Calculated properties

CaIrSi3 (I4mm); r2SCAN; density 6.08 g/cm³; energy above competing phases -13 meV/atom; cohesive energy 5.31 eV/atom; states at Fermi level 0.37 per eV per atom
FeGa3 (P42/mnm); PBE; net moment 0.00 μB per atom
Cs2HgSe2 (Pbam); PBE; net moment 0.00 μB per atom
Hf11Ge5O32 (P-4); HSE06; calculated band gap 6.08 eV
Li13Sn5 (P-3m1); r2SCAN; density 3.50 g/cm³; energy above competing phases -1 meV/atom; cohesive energy 2.48 eV/atom; states at Fermi level 0.17 per eV per atom [measured: density = 3.46 g/cm³]
Sr2InTaO6 (C2/m); r2SCAN; density 7.00 g/cm³; energy above competing phases -39 meV/atom; cohesive energy 6.07 eV/atom
NaTiCl3 (Fddd); r²SCAN+U+rVV10; energy of formation -1.95 eV per atom
NdMg5As4 (P-3m1); r2SCAN (remark: 4f levels left out); calculated band gap 0.00 eV
SrMg2N2 (P-3m1); AFQMC on cohesion (against r²SCAN); correction by AFQMC to the cohesive energy -0.06 eV per atom
Ta3Co8Be3 (Fm-3m); r2SCAN; density 10.85 g/cm³; energy above competing phases 69 meV/atom; cohesive energy 5.36 eV/atom; states at Fermi level 0.88 per eV per atom
Li4AlSbO6 (C2); r²SCAN+U; calculated least direct gap 5.12 eV
BaCd2Sb2 (P-3m1); r2SCAN; bulk modulus 41 GPa